Computed values

orthorhombic Ta3Pd in Cmcm by HSE06 → density of states within about 0.2 eV of the Fermi level 0.628 states/eV per atom
tetragonal YHfGe in P4/nmm, on the lattice of YTiGe by r²SCAN → density of states within about 0.2 eV of the Fermi level 0.699 states/eV per atom, shear modulus (Hill average) 57.38 GPa, Young's modulus (Hill average) 149.3 GPa, elastic constant C11 179.6 GPa, elastic constant C12 110.5 GPa, elastic constant C13 75.98 GPa
BC2V6 in R-3, -0.5% biaxial strain in the (0001) plane by PBEsol → density of states within about 0.2 eV of the Fermi level 0.815 states/eV per atom, energy relative to the unstrained cell 1.011 meV/atom, mean in-plane stress, positive in tension -2.588 GPa
tetragonal Pt5ZnP in P4/mmm, at 2.5 GPa by revTPSS → density of states within about 0.2 eV of the Fermi level 0.439 states/eV per atom
tetragonal Ca2Ir4GaSi3 in P-4m2 by TPSS → density of states within about 0.2 eV of the Fermi level 0.384 states/eV per atom
rhombohedral CuO in R3m by vdW-DF-cx → density of states within about 0.2 eV of the Fermi level 1.154 states/eV per atom
monoclinic LaYFe2CSi2 in Cm, +2.4% uniaxial strain along [010], other dimensions held by HSE03 → density of states within about 0.2 eV of the Fermi level 0.318 states/eV per atom, energy relative to the unstrained cell 7.810 meV/atom, uniaxial stress, positive in tension 6.255 GPa
CdMgSTe in I-4m2, at 4 GPa by HSE06 (remark: doubtful: the average over energy may be far from the value at the Fermi level itself, and can even change the other way) → density of states within about 0.2 eV of the Fermi level 0.025 states/eV per atom